Simulation summary

Task: estimate the HSE06 result for Hf_Ta (next to 8 Ta) in Mo1 Ta7 (C2/m) (on 1 of 28 sublattice sites).
Answer: substitution energy 0.6 eV

Task: estimate the optB88-vdW result for the Al1 As2 B1(11-20) surface (R3m) (film thickness 3.7 Å).
Answer: VBM depth below vacuum 5.5 eV

Q: What does HSE06 give for the Bi1 Gd1 O4(001) surface (P2_1/c) (film thickness 3.9 Å)?
A: The CBM depth below vacuum is 5.7 eV.

Q: What does PBEsol give for a neutral Ba vacancy (3-fold site) in Ba9In4 (P-1) (26-atom cell, In-rich)?
A: The ΔE_f is 0.7 eV.

Q: What does r²SCAN+SOC give for the Ce2 Si7(110) surface (Cmmm) (film thickness 22.8 Å)?
A: The electron work function is 4.3 eV.

Task: estimate the HSE06 result for Ga1 Mg1 (P-6m2).
Answer: density of states within about 0.4 eV of the Fermi energy 0.309 states/eV per atom

Task: estimate the r²SCAN+rVV10 result for Pd4 Si4 Sr1 (I4/m) (remark: doubtful: it includes the strain energy of another functional's geometry).
Answer: formation energy -0.6 eV per atom

Q: What does HSE06 give for Cu3 Nb1 S3 Se1 (R3m)?
A: The theoretical widest band gap in the vicinity of the Fermi level is 2.529 eV and the theoretical electronic gap between occupied and empty levels is 2.529 eV.

Task: estimate the r²SCAN result for neutral Cu_Sn in Cu1 Pd1 Sn4 (Fmmm) (24-atom host supercell, chemical potentials taken from the elemental phases) (remark: doubtful).
Answer: ΔE_f 0.2 eV

Task: estimate the r²SCAN result for neutral F_i in Cd3 Hg4 Mg1 Te8 (Pmm2) (32-atom host supercell, chemical potentials taken from the elemental phases).
Answer: ΔE_f -1.9 eV

Task: estimate the PBEsol result for the Cu1 Fe2 Zr3(110) surface (P4/mmm) (film thickness 6.6 Å).
Answer: surface formation energy 1.9 J/m²

Task: estimate the PBEsol result for the Al2 Fe3 Si1(10-10) surface (P6_3/mmc) (film thickness 4.1 Å).
Answer: density of states within about 0.2 eV of the Fermi energy 1.063 states/eV per atom, electron spin polarization in an energy window around E_F -46.29 % and highest spin moment of any atom 2.283 μ_B